Computed values

| formula | symmetry | system | theory | volume [Å³/atom] |
|---|---|---|---|---|
| In3GaSe3S | P3m1 | -1% biaxial strain parallel to (0001) | PBE+D3(BJ) | 27.1 |